the aqueous cleavage of the Zr-O bond of Zr(OH)F2-OZr(OH)3 (a cluster model of ZrO2) by OH⁻, 3 further explicit waters, etchant at 1 mol/L, hydrolysis / ωB97M-V/SMD//B3LYP-D4 (remark: this method missed its lab check; the metal has fewer neighbors than in many solids, so may react far more easily than its film; the metal may hold too few waters; ωB97M-V's barriers on metals are below measured ones; forms with a further bridge, which can be much lower, were left out) / gas-phase ΔEel part of the activation Gibbs energy at 25 °C: 29.5 kJ/mol / ΔΔG‡_solv (continuum model, 25 °C): 22.2 kJ/mol / zero-point component ΔE_ZPE of the Gibbs activation energy at 25 °C: 5.4 kJ/mol / thermal enthalpy contribution to the Gibbs free energy of activation at 25 °C: -5.2 kJ/mol / −TΔS contribution to ΔG‡ at 25 °C: 10.6 kJ/mol
Ge–Si bond cleavage in GeH3-SiH3 (a cluster model of SiGe) by NH2O⁻ in aqueous solution, 3 additional explicit water molecules, 1 M etchant, direct pathway without adduct formation / ωB97M-V/SMD//B3LYP-D4 (remark: this method missed its lab check; the change with temperature is unreliable; ωB97M-V's barriers for Ge and SiGe are far above those from measured etch rates) / activation free energy at 80 °C (largest rise from the reactants or any earlier minimum): 127.9 kJ/mol / log10 of the Eyring rate constant per bond (s⁻¹) at 80 °C and 1 M etchant: -6.0
gallium diffusion along the (10-12)[1-210] symmetric tilt grain boundary in hexagonal close-packed ruthenium / RPBE (remark: the same calculation in r2SCAN missed its lab check) / E_seg relative to the most stable bulk Ru site (negative = bound): -0.56 eV
N2O adsorbed on Mo(110) with an Cl precoverage of 8.9 nm⁻², surface cell area 1.12 nm² / rev-vdW-DF2 (remark: a rough estimate, and no saddle) / penetration energy of the molecule through the preadsorbed layer vs. gas phase: 0.46 eV
rutile SnO2, zinc on the tin site, charge -1, spin 1/2, about Cs symmetry, nucleus: O with 2 Sn at 2.13 to 2.16 Å and 1 Zn at 2.28 Å, with the most spin / r²SCAN on HSE06 geometries / ¹⁷O nuclear quadrupole coupling e²Qq/h: -10.6 MHz / Voronoi spin population of the atom: 0.765 electrons
cristobalite-like GeSe2 (space group I-42d, No. 122), bismuth on the selenium site / DD-RSH-CAM / nearest-neighbour Bi–Se distance, charge state +3: 2.82 Å / Bi off-site displacement, q = +3: 1.87 Å / nearest-neighbour Bi–Ge distance, charge state +1: 2.77 Å / Bi off-site displacement, q = +1: 1.01 Å / nearest-neighbour Bi–Ge distance, charge state 0: 2.70 Å / Bi off-site displacement, q = 0: 0.58 Å
bare Co(0001) facet, reaction H2O → OH* + H* (dissociative adsorption), 0.84 nm² surface cell / transition-state theory on rev-vdW-DF2//r²SCAN+rVV10 (remark: r2SCAN+rVV10 missed its lab check on barriers) / log k (base 10, s⁻¹) referenced to the adsorbed state, T = 300 °C: 5.9 / log k (base 10, s⁻¹) referenced to the adsorbed state, T = 400 °C: 6.9
bare 4H-SiC(11-20), C atom (in C5H7O2; bonded to H and 2 C, and to C of the surface) of reacted acetylacetone (enol) (split into C5H7O2 (on C and Si) and H (on C)), coverage = 0.93/nm2 / HSE06 ΔSCF on r²SCAN+rVV10 geometries (remark: not checked against measurements; other products may be lower) / C 1s BE shift (ref. C bound to H and 2 C in Hacac vapor): -0.36 eV
MgF2(110), ligand transfer F* + AlCl3 → Cl* + AlFCl2, which hands Cl to a top Mg atom (originally bonded to 5 F), 1.58 nm² cell / HSE06-D3(BJ)//r²SCAN+rVV10 (remark: not checked against measurements; the ligand ends on another atom) / ΔEr from isolated reactants to desorbed products: 0.07 eV
Si on N's site with added H near the interface of Si3N4 on the polar faces of GaN, 3.9 Å into the GaN from its (0001) gallium-face interface with Si3N4 (interface 1) / HSE06 (remark: one site in one model; shallow levels aren't counted; includes a wider rearrangement of the stack; its depth differs with its charge) / equilibrium charge state with EF = E_VBM of GaN: 4 e / stable charge state for the Fermi level at the GaN conduction band minimum: 0.00 e
rutile TiO2 with 1 Sc for Ti and 1 P for Ti in 16 formula units, lowest arrangement found, stress-free, space group Fmmm, the ideal rutile cell's axes a ≤ b / LDA (remark: the same calculation in PBEsol on the r2SCAN+rVV10 structure missed its lab check) / ε∞,aa: 6.97 / relative permittivity at optical frequencies for E ∥ b: 6.97 / high-frequency dielectric constant along c: 8.28
non-crystalline In–Ga–Zn oxide with [In]:[Ga]:[Zn] = 1:2:1, H atom (of a hydroxyl; nearest O at 0.979 and 1.91 Å; its O has Zn at 1.95 Å (which has 4 O), Zn at 1.95 Å (4 O), In at 2.64 Å (4 O)) at interstitial H (charge -1; as a hydroxyl; nearest metals Zn at 2.3 Å, Zn at 2.4 Å, Ga at 2.6 Å, Zn at 2.8 Å and Ga at 3.1 Å) / LAK on r²SCAN geometries (remark: such values missed their lab check, which had only other elements; a learned potential made the glass; metals trap two of the electrons, and in HSE06 such forms are almost never as stable as charge +1) / ²H quadrupole coupling constant C_Q: 0.249 MHz / asymmetry parameter η of the electric field gradient tensor: 0.10
bare (111)-oriented aluminum surface, Ti atom (bonded to 4 N, and to 2 Al of the surface) of intact adsorbed Ti(NMe2)4, coverage = 0.91/nm2 / r²SCAN on r²SCAN+rVV10 geometries (remark: partly dissociated, with a bond stretched by over 18%) / ground-state Bader charge of Ti: 1.84 e / Ti Bader charge (core-hole state, incl. hole charge): 1.43 e / gain in QTAIM electron population of the adsorbate due to the core hole (exaggerates the charge transfer): 1.17
intragranular diffusion of Cl in bulk Rh / rev-vdW-DF2 (remark: the same calculation in r2SCAN missed its lab check) / Cl_Rh–V_Rh pair migration barrier: 2.27 eV
monoclinic HfO2 with a fluorinated (001) face carrying bridging fluorine at an areal density of 7.6 nm⁻², O atom (in C6H15O3Si; bonded to C and Si, and to Hf of the surface) of reacted Si(OEt)4 (split into C6H15O3Si (on Hf and O) and C2H5O (on Hf)), coverage = 0.95/nm2 / r²SCAN+rVV10 (remark: one of several forms of this termination; the surface is metastable, as it has a lower form; other products may be lower) / r(O-C): 1.49 Å / r(O-Si): 1.68 Å / distance from adsorbate O to the bonded surface Hf atom: 2.33 Å / vertical distance above the highest heavy atom of the adsorbate-free surface: 1.0 Å
unsupported (101) slab of rutile TiO2 (space group P42/mnm) containing 6 cation layers, 1 O per face swapped for 2 Cl each, both faces, 2×1 cell of area 50 Å² / r²SCAN+rVV10 (remark: not checked against measurements) / relative change in interlayer spacing from the bulk value for cation layers 1 and 2 (layer 1 at the surface, mean of the two faces): -1.0 % / relative change in interlayer spacing from the bulk value for cation layers 2 and 3 (layer 1 at the surface, mean of the two faces): 1.1 % / relative change in interlayer spacing from the bulk value for cation layers 3 and 4 (layer 1 at the surface, mean of the two faces): -0.3 %
hafnon (HfSiO4), silicon vacancy defect, charge +2, spin 2, about Cs symmetry, nucleus: O with 2 Hf at 2.08 to 2.13 Å and 1 O at 2.20 Å, with the most spin / HSE06 (remark: a lower, rearranged state exists; the state is in doubt) / isotropic hyperfine parameter a for ¹⁷O: -13.5 MHz / A_dip(¹⁷O) (A∥ = A_iso + 2A_dip): -32.2 MHz / ¹⁷O nuclear quadrupole coupling e²Qq/h: -15.0 MHz / ηQ: 0.33 / Voronoi spin population of the atom: 0.868 electrons / integrated s spin density inside the atomic PAW sphere: 0.013 electrons
the reaction Ni(iPr-dad)2* → Ni(CH3CH(CH3)NCHCHNC(CH3)CH3)(iPr-dad)* + H* on Al/Ni-terminated NiAl(110) precovered with 21.9 Ni per nm², 1.64 nm² cell, iPr-dad: 1,4-diisopropyl-1,4-diazabutadiene / harmonic transition-state theory on r²SCAN+rVV10//rev-vdW-DF2 (remark: the same calculation in rev-vdW-DF2 missed its lab check on clean surfaces' barriers; may include the slab's own magnetism; may be too fast, as any rise to the separated fragments isn't counted) / log10 k_fwd (s⁻¹) at 200 °C: 7.6 / log10 k_fwd (s⁻¹) at 300 °C: 8.6 / log10 k_fwd (s⁻¹) at 400 °C: 9.3 / log10 of the reactive sticking probability at 300 °C: 0.0
non-crystalline In–Ga–Zn oxide with [In]:[Ga]:[Zn] = 3:1:2, O atom (bonded to 3 In and 1 Zn; 2.38 Å from the defect) at an O vacancy (charge 0; the missing O was bonded to 2 In, 1 Ga and 1 Zn; nearest metals In at 1.7 Å, Ga at 1.8 Å, In at 2.7 Å, Zn at 2.7 Å and Ga at 3.6 Å) / r2SCAN (remark: such values missed their lab check; a learned potential made the glass; the sign means little, as η is near 1) / NQCC C_Q for ¹⁷O: 1.32 MHz / asymmetry parameter η of the electric field gradient tensor: 0.96
Si diffusion along the Σ3 (111)[1-10] symmetric tilt grain boundary in fcc Ir / PBEsol (remark: the same calculation in r2SCAN missed its lab check) / energy of Si in the substitutional position above its ground-state configuration there: 0.00 eV / energy difference between the substitutional Si–vacancy pair on Ir sites and the most stable state of Si there: 1.41 eV
(100)-oriented Si0.5Ge0.5 with a 2×1 surface whose dimer atoms each carry one Cl, etch step (*Ge)GeCl3 + *Si-Cl → *Ge-*Si + GeCl4(g), where the two that stay were already bonded before the step (GeCl4 leaving, with a neighbour's Cl; once the site has reacted with 2 HCl), cleaving the 2.49 Å bond of the Ge initially bound to Cl (2.15, 2.15, 2.16 Å) and a second Ge (2.49 Å), 1.22 nm² slab cell / RPBE//r²SCAN+rVV10 (remark: r2SCAN+rVV10 missed its lab check on desorption; includes the strain of a crowded layer; may include the relief of strain in an etched pit; one random arrangement of the alloy) / energy of reaction to form the isolated products: -0.09 eV
amorphous In-Ga-Zn oxide (In:Ga:Zn = 2:3:1), O atom (neighbours Ga at 1.98 Å (which has 4 O), In at 2.16 Å (6 O), In at 2.33 Å (5 O), In at 2.56 Å (6 O); 2.78 Å from the defect) at interstitial H (charge -1; as H on metal; nearest metals Ga at 1.7 Å, In at 2.2 Å, Ga at 2.8 Å, Zn at 2.9 Å and In at 3.0 Å) / r²SCAN ΔSCF (remark: not checked against measurements; a learned potential made the glass; usually not the lowest form at this charge; includes a lasting rearrangement of the glass; without the cell's charged background, about 0.2 eV higher per unit of positive charge) / ΔEB(O 1s) with respect to the pristine-film O average: -0.35 eV
gas-phase oxidative addition NbHCp2 + HI → NbH2Cp2I / PW6B95-D3(BJ) on a saddle from the learned potential OrbMol-v2 (remark: not checked against measurements; DFT didn't confirm this saddle) / transition-state electronic energy relative to the separated reactants, triplet path: 92.8 kJ/mol
interstitial Sn in amorphous Si4O5N2, most stable site in each amorphous cell, cell-averaged / r2SCAN (remark: not checked against measurements; a learned potential made the glass; charge or spin leaves the guest in some cells) / ε(+2/+1) − Ev: 1.64 eV / ε(+1/0) − Ev: 2.09 eV